| formula | symmetry | method | mean atomic volume [Å³ per atom] |
|---|---|---|---|
| FrCuO | Cmcm | DFT-r2SCAN | 27.1 |
| Bi6Se4S2Te3 | Cm | r2SCAN+D3(BJ) | 30.2 |
| ScTiNi4Al2 | Amm2 | DFT-r2SCAN | 13.7 |
| NiAgCu2 | R3m | DFT-r2SCAN | 12.7 |